DFT results

Crystal & Symmetry & Case & Method & Remark & Mean electron mass [m_e] \\
\hline
Bi$_2$S$_2$Te & #109 & - & WC & - & 0.89 \\
Cu2ScGaO4 & P-3m1 & - & GGA-PBE & - & 0.46 \\
Ba$_3$Bi$_2$O$_6$ & #139 & - & GGA-PBEsol & - & 0.60 \\
In2Ga3AlAs6 & P1 & +2.4% biaxial strain in the (001) plane & r²SCAN & - & 0.04 \\
AgGaSSe & #24 & -3% biaxial strain parallel to (001), zero out-of-plane strain & GLLB-SC & - & 0.15 \\
ordered MgGe$_{0.5}$Si$_{0.5}$O$_3$ & #9 & uniaxial strain ∥ [010]: +1.2% & TPSS & - & 0.44 \\
ordered W$_{0.25}$Mo$_{0.75}$S$_2$ & #25 & +1% (010) biaxial strain & GFN1-xTB (tight binding) & doubtful: it relaxed to a cell whose proportions differ from the given one's by over 8% & 0.80 \\
ordered Hf$_{0.5}$Ti$_{0.5}$S$_2$ & #115 & - & GGA-PBEsol & doubtful: the gap is so narrow that the bands may be inverted & 0.09 \\